DFT (LDA) predicts that SeS2 (C2) (remark: doubtful: it includes the strain energy of another functional's geometry) has an energy of mixing from S and Se in the P3121 structure of 19.46 meV/atom.